Computed values

According to r2SCAN, VMo2Al (Ama2, no. 40) has a field gradient Vzz (V) of 2.43 ×10²¹ V/m², a field gradient's asymmetry (V) of 0.27, a quadrupole coupling size (V) of 3.05 MHz, a highest NQR line (V) of 0.650 MHz, a field gradient Vzz (Al) of -0.25 ×10²¹ V/m² and a field gradient's asymmetry (Al) of 0.86.
At the r2SCAN level, InCr5S8 (C2/m, no. 12) shows a bulk over shear modulus of 1.65, a longitudinal sound speed of 5.24 km/s, a transverse sound speed of 3.04 km/s, a mean sound speed of 3.37 km/s, a Debye temperature of 380 K and a minimum lattice thermal conductivity of 0.90 W/(m K).